DFT results

r2SCAN+rVV10 gives the reaction NH2N(CH3)2(g) → NH2* + N(CH3)2* (dissociative adsorption; NH2 goes to the In rest atom and N(CH3)2 to the In adatom) at an adatom and the nearest rest atom (bare In and bare In) on bare InN(0001)-2×2 surface with In adatoms (1.30 nm² cell) (remark: its electronic state is in doubt) a TS bond distance N-In, shorter of the two bonds formed in the reaction of 2.24 angstrom, a TS bond distance N-In, longer of the two bonds formed in the reaction of 2.27 angstrom, a R(N-N) in the transition-state geometry, bond broken of 1.90 angstrom and a minimum possible magnitude of the imaginary frequency at the saddle point of 717 1/cm.